Simulation summary

| Crystal | Symmetry | Case | Functional | Remark | ΔE relative to the R3 configuration [meV/atom] |
|---|---|---|---|---|---|
| Al3GaO6 | R32 | R32 ordering, 46% unlike pairs | PBEsol | doubtful: it includes the strain energy of another functional's geometry | 0.588 |
| Sc2InGaO6 | R32 | R32 ordering, 100% unlike pairs | PBE | - | 22.53 |
| Li2SbAsO6 | R-3 | R-3 ordering, 0% unlike pairs | optB88-vdW | doubtful: it includes the strain energy of another functional's geometry | 23.23 |
| In3GaO6 | R32 | R32 ordering, 38% unlike pairs | SevenNet-l3i5 (machine-learned potential) | - | 0.866 |
| Sc3GaO6 | R-3 | - | MACE-MPA-0 (machine-learned potential) | - | -1.301 |
| Na2NbSbO6 | R-3 | R-3 ordering, 0% unlike pairs | revTPSS | doubtful: it includes the strain energy of another functional's geometry | -40.45 |
| InGa3O6 | R-3 | R-3 ordering, 50% unlike pairs | PBEsol | - | 8.911 |
| KLiNb2O6 | R3m | R3m order with 20% unlike pairs | SevenNet-l3i5 (machine-learned potential) | - | 304.0 |